Computed values

SiTeS<sub>4</sub> (space group P2/m, monoclinic) | r²SCAN+D3(BJ) | conduction-band effective mass: 0.26 m₀
stannite Ag<sub>2</sub>ZnSiS<sub>4</sub> | DFT-LDA | conduction-band effective mass: 0.18 m₀
ordered CsSnBr<sub>2.5</sub>Cl<sub>0.5</sub> (space group Pmc2<sub>1</sub>, orthorhombic) | r2SCAN meta-GGA | conduction-band effective mass: 0.65 m₀
AgCuSc2S4 (space group I-42m) | SOGGA11 | conduction-band effective mass: 2.33 m₀
CsTaOCl<sub>4</sub> (space group C2, monoclinic) | r2SCAN meta-GGA (remark: doubtful) | conduction-band effective mass: 2.04 m₀
KLi<sub>2</sub>CuO<sub>2</sub> (space group I4/mmm, tetragonal) | DFT (PBEsol) (remark: doubtful) | conduction-band effective mass: 0.84 m₀
Rb2ZnGeS4 (space group I-42m) | r2SCAN meta-GGA | conduction-band effective mass: 0.69 m₀
InScO<sub>3</sub> (space group R32, rhombohedral) | vdW-DF | conduction-band effective mass: 0.37 m₀
HfTiGe2C4 (space group P3m1) | HSE06 hybrid DFT | conduction-band effective mass: 0.71 m₀
NaBaHgAs (space group F-43m) | LDA (VWN) | conduction-band effective mass: 0.18 m₀
BeCa<sub>2</sub>O<sub>3</sub> (space group Imm2, orthorhombic) | r²SCAN+D3(BJ)-ATM | conduction-band effective mass: 0.91 m₀
LaLuNb<sub>2</sub>S<sub>8</sub> (space group I-4, tetragonal) | r²SCAN+D3(BJ)-ATM | conduction-band effective mass: 1.35 m₀
Mg<sub>2</sub>Hg<sub>4</sub>Se<sub>5</sub>Te (space group P3m1, trigonal) | HISS | conduction-band effective mass: 0.08 m₀
Ba<sub>2</sub>PdPtH<sub>8</sub> (space group C2/m, monoclinic) | BLYP | conduction-band effective mass: 0.39 m₀
Sr<sub>3</sub>Se<sub>2</sub>Te (space group P-3m1, trigonal) | r2SCAN meta-GGA | conduction-band effective mass: 0.38 m₀
K2TiCl2I4 (space group C2/m) | r²SCAN+D3(BJ)-ATM (remark: doubtful) | conduction-band effective mass: 1.48 m₀